Crystal	System	Functional	Remark	Result
bare Cu(111)	reaction Mo(cht)(CO)3 → C10H7MoO3* + H* (by C-H scission; Mo(cht)(CO)3 = tricarbonyl(cycloheptatriene)molybdenum), 0.88 nm² cell	r2SCAN+rVV10	crowded by its periodic images	Bader charge on the reacting Cu atom in the transition state 0.17 e; Bader charge on the reacting C atom in the transition state -0.06 e; Bader charge on the reacting H atom in the transition state -0.14 e
Cu2O(111) at zero adsorbate coverage	ligand transfer O* + SF4 → O-SF3* + F*, which hands F to a top Cu atom (originally bonded to 1 O), 1.24 nm² cell	r2SCAN+rVV10	-	Bader charge on the reacting Cu atom in the transition state 0.62 e; Bader charge on the reacting O atom in the transition state -1.03 e; Bader charge on the reacting S atom in the transition state 2.21 e; Bader charge on the reacting F atom in the transition state -0.62 e